First-principles data

compound & symmetry & method & remark & result & observed \\
\hline
ZnS (zinc monosulfide) & Cm, No. 8 & DFT-PBEsol & - & hole conductivity effective mass (directional harmonic mean) 0.383 m_e & ZnS (phase not stated): hole mass 0.58 m_e (300 K, zincblende and wurtzite not distinguished) \\
LuTeH & P$\bar{6}$m2, No. 187 & DFT (r2SCAN) & - & hole conductivity effective mass (directional harmonic mean) 0.192 m_e & - \\
PbHg$_{2}$BeS$_{4}$ & P$\bar{4}$2m, No. 111 & DFT (r2SCAN) & doubtful & hole conductivity effective mass (directional harmonic mean) 0.612 m_e & - \\
Al$_{2}$Ga$_{4}$P$_{3}$Sb$_{2}$As & R3, No. 146 & DFT (r2SCAN) & - & hole conductivity effective mass (directional harmonic mean) 0.198 m_e & - \\
GaAl4As5 & I-4m2 & DFT (r2SCAN) & - & hole conductivity effective mass (directional harmonic mean) 0.241 m_e & - \\
PdRb$_{2}$Br$_{4}$Cl$_{2}$ & I4/mmm, No. 139 & rev-vdW-DF2 & doubtful & hole conductivity effective mass (directional harmonic mean) 1.145 m_e & - \\
Ti$_{2}$ZrHfMg$_{4}$O$_{12}$ & R3, No. 146 & DFT-PBEsol & - & hole conductivity effective mass (directional harmonic mean) 3.529 m_e; enthalpy of mixing ΔH$_{mix}$ from the R3 end members Mg$_{2}$ZrTiO$_{6}$ and Mg$_{2}$HfTiO$_{6}$ 0.557 meV per atom & - \\
Sn$_{3}$Mg$_{2}$GeO$_{6}$ & Cm, No. 8 & DFT (r2SCAN) & doubtful & hole conductivity effective mass (directional harmonic mean) 1.754 m_e & - \\
ZrInTlBr$_{6}$ & R3, No. 146 & rev-vdW-DF2 & - & hole conductivity effective mass (directional harmonic mean) 1.994 m_e; max. Γ phonon freq. (computed cell) 218.4 cm-1; enthalpy of mixing ΔH$_{mix}$ from the R$\bar{3}$ end members Tl$_{2}$ZrBr$_{6}$ and In$_{2}$ZrBr$_{6}$ 0.131 meV per atom & - \\
SnPb$_{2}$STe$_{2}$ & P3m1, No. 156 & r²SCAN+rVV10+SOC & doubtful: the gap is so narrow that the bands may be inverted & hole conductivity effective mass (directional harmonic mean) 0.075 m_e & - \\
RbNa2Au3Sb2 & R-3m & hybrid DFT (HSE06) & - & hole conductivity effective mass (directional harmonic mean) 0.202 m_e & - \\
Mo$_{2}$Te$_{3}$S & Cm, No. 8 & r²SCAN+rVV10 & - & hole conductivity effective mass (directional harmonic mean) 1.533 m_e; enthalpy of mixing ΔH$_{mix}$ from the R3m end members MoS$_{2}$ and MoTe$_{2}$ 19.87 meV per atom & - \\